monoclinic hafnium dioxide, sulfur–tantalum complex (S_{O}–Ta_{Hf}), charge -1, spin 1, on the O site with 3 Hf at a mean 2.08 Å, about C1 symmetry, nucleus: Hf with 7 O at 2.06 to 2.25 Å, 3.32 Å from the atom with the most spin; PBEsol on HSE06 geometries; spin density integrated over the atom's Voronoi cell: 0.029 electrons
4H-carborundum (P6₃mc), vanadium dopant on a silicon site complexed with hydrogen in an interstitial position, 4H polytype, charge -1, spin 1/2, on the hexagonal site of Si, about Cs symmetry, nucleus: Si with 4 C at 1.87 to 1.92 Å and 1 H at 1.92 Å, 2.98 Å from the atom with the most spin, mean of 2 alike; HSE06 (remark: a mean over unlike nuclei or directions); spin density integrated over the atom's Voronoi cell: 0.007 electrons; PAW-sphere s spin population of the atom: 0.003 electrons; local p-channel spin population (PAW-sphere projection): 0.004 electrons